Computed values

Crystal; Case; Functional; Remark; Result
heavily beryllium-doped AlP (F-43m, 1.5×10²¹ dopant atoms/cm³ on 6.25% of the aluminum sites); periodic charge-neutral doping, pristine r2SCAN lattice constants, SOC not included; LAK on r²SCAN geometries; not checked against measurements; hole–dopant scattering potential (rms matrix element × cell volume) for states 0.81 Å⁻¹ apart and 0.16 eV from the band edge 40 eV Å³
3C-SiC:Zn (F-43m, 1.56% of C sites, [Zn] = 7.6×10²⁰ cm⁻³); periodic charge-neutral doping, pristine r2SCAN lattice constants, SOC not included; r²SCAN; not checked against measurements; hole–dopant scattering potential (rms matrix element × cell volume) for states 0.62 Å⁻¹ apart and 0.14 eV from the band edge 23 eV Å³